Computed values

Formula & Space group & Case & Method & Remark & γ$_{surf}$ [J m-2] \\
\hline
GaAgSeTe (010) surface & Cm & 5.9 Å slab & optB88-vdW & doubtful: it includes the strain energy of another functional's geometry & 0.57 \\